Computed values

Within HSE06, tetragonal NiAu$_{2}$Zn$_{3}$ in No. 123 is found to have a computed electronic band gap of 0.00 eV.
Within HISS, a slab model of the (100) surface of Ti$_{6}$RuFe (about 11 Å thick ({110} on the underlying tetragonal axes), with Co for the outermost Fe) is found to have a computed electronic band gap of 0.00 eV.
the (11-20) trigonal NaLi$_{2}$LaP$_{2}$ surface in No. 164 (4.3 Å film) was studied in HSE06, where its computed electronic band gap equals 1.86 eV.
the (100) perovskite BiInO$_{3}$ surface in No. 33 (6.0 Å film) was studied in HSEsol, where its computed electronic band gap equals 3.66 eV.
the (110) tetragonal FeCoPt surface in No. 107 (5.7 Å film) was studied in HSEsol, where its computed electronic band gap equals 0.00 eV.
the (101) tetragonal Nb$_{4}$ZnSi surface in No. 124 (7.8 Å film) was studied in r2SCAN+SOC, where its computed electronic band gap equals 0.00 eV.
LiCo2Si in Fm-3m was studied in PBEsol, where its computed electronic band gap equals 0.00 eV.
the (110) tetragonal Hf$_{4}$MnRh$_{3}$ surface in No. 123 (6.8 Å film) was studied in PBEsol, where its computed electronic band gap equals 0.00 eV.